Computed values

[r²SCAN+rVV10] a-SiO₂ with a surface OH coverage of 4.1 per nm², HCOOH adsorbed, 1.45 nm² of surface per supercell (remark: one patch of a glass that a learned potential made; the slab has a lower form): change in the cell's dipole moment on adsorption (positive if its positive end points outward) = -0.17 e Å, zero-point correction to the adsorption energy = 0.09 eV, harmonic entropy of adsorption (250 °C, 1 bar) = -172 J/(mol K)